First-principles data

With PET-OMAD-S (machine-learned potential), we obtain for 2H-CuAlO2 (P63/mmc) an elastic stiffness coefficient c44 of 33.36 GPa, a Poisson's ratio (Hill) of 0.313, a polycrystalline longitudinal sound velocity of 7.415 km s⁻¹, an isotropic aggregate VS of 3.865 km s⁻¹ and a θD from the mean sound velocity of 599.3 K.
With PW91, we obtain for HfZn2 (Fd-3m, No. 227) (on the lattice of HfW2) a computed Eg of 0.00 eV. Measurements on unstrained HfZn2 (cubic Laves, MgCu2 type, Fd-3m) find a band gap of 0 eV (a metal, no gap).